First-principles data

| Formula | Space group | Case | Functional | Remark | Result |
|---|---|---|---|---|---|
| tetragonal Mo5PtGe2 (molybdenum platinum germanide) | I4/mcm, No. 140 | (112) surface plane | r²SCAN | - | specific surface energy 2.2 J m-2 |
| monoclinic GeSi11C12 | Pm, No. 6 | against: water | G0W0@r²SCAN | - | computed E_g^G₀W₀ 3.45 eV |
| hexagonal Mo5P6 (molybdenum phosphide) | P-6m2, No. 187 | - | r²SCAN | - | enthalpy of formation -0.7 eV atom⁻¹ |
| BaHfSe3 | Pnma | - | HSE06 | - | computed band-gap energy 1.1 eV |
| trigonal Ti7SnB12Sb | P3m1, No. 156 | - | r²SCAN | - | density 5.18 g/cc; E_coh per atom 6.33 eV atom⁻¹; DOS at the Fermi level 0.238 per eV per atom |
| monoclinic Li2Mn2O7 (lithium manganese oxide) | C2/c, No. 15 | - | r²SCAN+rVV10 | the magnetic order is undecided | maximum local magnetic moment 0.74 μ_B; saturation magnetization 0.17 T; ferromagnetic stabilization energy relative to the lowest competing magnetic order 3 meV per magnetic atom |
| monoclinic KCuSi4O9 | C2/m, No. 12 | - | HSE06 | - | computed min. direct gap 4.42 eV |
| Ta6FeIr | Pm-3 | - | r²SCAN | - | magnetic moment 0.0 Bohr magnetons per atom |